UH8C14O6(100) in C2/m, top layer O, then 4 H, from the bulk band edges by HSE => ionization potential (IP) 6.76 eV
Nd3MnAlS7 in P63, (11-20) surface, ending in Nd over NdS2, from the bulk band edges by r²SCAN (remark: 4f levels left out) => ionization potential (IP) 3.99 eV
olivine-type Mg2SiS4(121), top layer S, then 2 S, from the bulk band edges by HSE => ionization potential (IP) 7.26 eV
K2NiF4-type Ca2SiO4(001), top layer O, then Ca, from the bulk band edges by r²SCAN => ionization potential (IP) 4.07 eV
AuSb2F12(001) in P-1, top layer F, then F and SbF, from the bulk band edges by r2SCAN+rVV10 => ionization potential (IP) 9.63 eV
CsTmZnTe3(011) in Cmcm, top layer Zn, then Te, from the bulk band edges by HSE (remark: 4f levels left out) => ionization potential (IP) 5.08 eV
Ag3Sn2Ge3P6(110) in I-43m, top layer a half layer of Ag, then Ge2P3, from the bulk band edges by HSE => ionization potential (IP) 5.10 eV
SmSI-type HfNCl(0001), top layer Cl, then Hf, from the bulk band edges by HSE => ionization potential (IP) 7.21 eV
NiCoCr4S8(110) in F-43m, top layer NiCoCr2S4, then 2 S, from the bulk band edges by HSE => ionization potential (IP) 6.41 eV
Sc2TeS2(010) in Immm, top layer Sc2TeS2, then Sc2TeS2, from the bulk band edges by r2SCAN+rVV10 => ionization potential (IP) 5.48 eV
β-GaAlO3(001), top layer O, then Al, from the bulk band edges by HSE => ionization potential (IP) 9.29 eV
SrPdTeO6 in P312, (11-22) surface, ending in O over 2 O, from the bulk band edges by HSE => ionization potential (IP) 7.79 eV